{"formula": "monoclinic hafnium oxide", "case": "nitrogen–yttrium complex (NO–YHf), charge -1, spin 1/2, on the O site with 4 Hf at a mean 2.20 Å, about C1 symmetry, nucleus: Hf with 6 O at 2.06 to 2.24 Å and 1 N at 2.22 Å, 2.22 Å from the atom with the most spin", "xc": "HSE06", "remark": "this charge is never the stable one; the isotropic part lacks core polarization", "principal ¹⁷⁷Hf hyperfine value (smallest in size) [MHz]": -17.2, "principal ¹⁷⁷Hf hyperfine value (middle in size) [MHz]": -18.0, "principal ¹⁷⁷Hf hyperfine value (largest in size) [MHz]": -20.4}
{"formula": "amorphous phase of In-Ga-Zn-O with 1:2:1 cation stoichiometry", "case": "O atom (bonded to 1 In, 1 Ga and 1 Zn; 3.29 Å from the defect) at interstitial H (charge +1; as a hydroxyl; nearest metals Ga at 2.3 Å, In at 2.6 Å, Ga at 2.8 Å, Ga at 2.8 Å and Ga at 2.9 Å)", "xc": "HSE06 on r2SCAN geometries", "remark": "such values missed their lab check; a learned potential made the glass", "quadrupole coupling C_Q of ¹⁷O [MHz]": 5.42}